{"formula": "Co2Pt", "sg": "P-3m1", "case": "+1% biaxial strain in the (0001) plane", "xc": "r2SCAN-L", "net magnetization [μ_B/atom]": 1.29}
{"formula": "Al3CuP2Se2", "sg": "P-4m2", "xc": "MACE-MPA-0 (machine-learned potential)", "K_0 [GPa]": 75}